First-principles data

We ran PBEsol on r2SCAN+rVV10 geometries on an unsupported (001) nanosheet comprising 6 cationic layers of t-Hf$_{0.5}$Zr$_{0.5}$O$_{2}$ (P42/nmc) (indexed on a 3.6 × 3.6 × 5.2 Å cell, Hf and Zr in alternate planes, with 1 × (3 O replaced by 2 N) on each face per 26 Å² cell) (remark: not checked against measurements; the film left that phase as it relaxed, and what it became depends on the search; the bare film is only metastable) and found that its reaction energy per 3 O replaced by 2 N in the bare film, consuming NH$_{3}$ and releasing H$_{2}$O (negative if favorable) is 4.671 eV.

We ran LDA on r2SCAN+rVV10 geometries on a slab model of the orthorhombic Pca21 ZrO$_{2}$ (001) surface (free-standing, 12 cation layers) (polar axis c, 1×2 cell, with 1 × (O²⁻ added on the positive face and O²⁻ taken off on the negative face) per 53 Å² cell) (remark: not checked against measurements; rough, as the bare film leaves this phase) and found that its E(film with charges on its faces) − E(bare film), per charge pair is 0.881 eV.